Calculated properties

InNb4Te4Se4(001) (space group #216), 16.5 Å film by r²SCAN => mean density of states in a window of roughly ±0.2 eV centred on E_F 0.487 states/eV per atom
AlGa3Ca2(010) (space group #8), 9.0 Å film by HSE06 => mean density of states in a window of roughly ±0.2 eV centred on E_F 0.403 states/eV per atom
Zn3Y(001) (space group #62), 9.9 Å film by r²SCAN => mean density of states in a window of roughly ±0.2 eV centred on E_F 0.619 states/eV per atom
SnPtMg2(0001) (space group #194), 8.4 Å film by PBEsol (remark: doubtful) => mean density of states in a window of roughly ±0.2 eV centred on E_F 0.349 states/eV per atom
Ni4PtFeMn4, (110)-oriented film, about 9 Å thick (on the ordered crystal's own axes) by r²SCAN => mean density of states in a window of roughly ±0.2 eV centred on E_F 0.358 states/eV per atom, degree of spin polarisation around E_F -19.47 %, largest on-site spin moment 4.194 Bohr magnetons
GaPd2La (space group #166) by WC => mean density of states in a window of roughly ±0.2 eV centred on E_F 0.531 states/eV per atom, average electron speed at the Fermi level 5.253 10⁵ m/s
HfSbTe4 (space group C2/m) by r²SCAN+rVV10 => mean density of states in a window of roughly ±0.2 eV centred on E_F 0.420 states/eV per atom
Rh3MnSc2(100) (space group #65), 8.7 Å film by r²SCAN+rVV10 => mean density of states in a window of roughly ±0.2 eV centred on E_F 0.493 states/eV per atom, degree of spin polarisation around E_F -14.30 %, largest on-site spin moment 4.329 Bohr magnetons
Al2ZnSc3(110) (space group #123), 7.0 Å film by PBEsol (remark: doubtful) => mean density of states in a window of roughly ±0.2 eV centred on E_F 0.939 states/eV per atom
Al8W3, (100)-oriented film, about 13 Å thick ({320} on the underlying tetragonal axes), with Ti for the outermost Al by HSE06 => mean density of states in a window of roughly ±0.2 eV centred on E_F 0.229 states/eV per atom
Zn2AgPd6(010) (space group #69), 10.9 Å film by LDA => mean density of states in a window of roughly ±0.2 eV centred on E_F 0.570 states/eV per atom
AlAg2Ba(11-20) (space group #166), 11.4 Å film by HISS+SOC => mean density of states in a window of roughly ±0.2 eV centred on E_F 0.625 states/eV per atom
Ni2SrP2(100) (space group #139), 7.8 Å film by HSE06 => mean density of states in a window of roughly ±0.2 eV centred on E_F 0.398 states/eV per atom
Sn2TaS2Se4 (space group #12), 2D sheet, 1 layer by LDA => mean density of states in a window of roughly ±0.2 eV centred on E_F 0.199 states/eV per atom
YTe2(100) (space group #129), 15.3 Å film by HSE12s (remark: doubtful) => mean density of states in a window of roughly ±0.2 eV centred on E_F 0.248 states/eV per atom
Ni3PtCo(11-20) (space group #160), 6.4 Å film by HSE06 => mean density of states in a window of roughly ±0.2 eV centred on E_F 0.213 states/eV per atom, degree of spin polarisation around E_F 21.44 %, largest on-site spin moment 2.221 Bohr magnetons